Sc2TeSe2 (Fddd) (carriers: holes) was studied in HSE06 with spin-orbit coupling where it matters, at 300 K, where its density-of-states mass of the holes in HSE06 equals 0.32 mₑ. SrMg2Ga2N4 (P4/m) (carriers: holes) was studied in HSE06 with spin-orbit coupling where it matters, at 300 K, where its density-of-states mass of the holes in HSE06 equals 3.45 mₑ.